Crystal & Space group & Case & Functional & Remark & Result \\
\hline
β-silicon nitride & P6₃/m, hexagonal & carbon dopant on a silicon site next to a carbon dopant on a silicon site, N↑ − N↓ equivalent to 1 μB at q = -1 and 0 μB at q = -2, higher-lying local minimum at q = -1 & HISS & one charge is never the lowest (negative U) & configuration-coordinate difference ΔQ between the q = -1 and q = -2 equilibrium geometries 1.00 amu^½ Å; ΔR_max between charge states -1 and -2 0.10 angstrom \\
molybdenum & Im-3m, cubic & brittle cleavage along a (100) sheet of Si solutes occupying Mo lattice sites, Si in the uncleaved crystal, Si areal density 2.52 nm⁻², i.e. 1 per 4 primitive 2D cells, uncharged cell, interlayer spacing 1.58 Å at the cut & r2SCAN & r2SCAN probably overstates the clean faces' magnetism & QTAIM atomic charge q(Si) -0.55 e; closest Si-Mo contact 2.733 angstrom; length increase ΔL perpendicular to the sheet -0.04 angstrom \\
SiMe4 adsorbed on Ge(100)-(2×1), with one OH and one H on each dimer, and every OH on the same side of the row & - & adsorbed without dissociation, 0.78/nm² & r²SCAN+rVV10 & - & minimum non-bonding separation of adsorbate C from surface H 2.70 angstrom \\
Al(N(CH3)2)2(hfac) adsorbed on Al/Cu-terminated η2-CuAl(001) (axes b < c < a) & - & hfac: hexafluoroacetylacetonate & optB88-vdW//rev-vdW-DF2 & the same calculation in rev-vdW-DF2 missed its lab check on binding energies & harmonic free energy of adsorption at 10 Pa and 200 °C -2.39 eV; harmonic free energy of adsorption at 10 Pa and 300 °C -2.03 eV; harmonic free energy of adsorption at 10 Pa and 400 °C -1.68 eV \\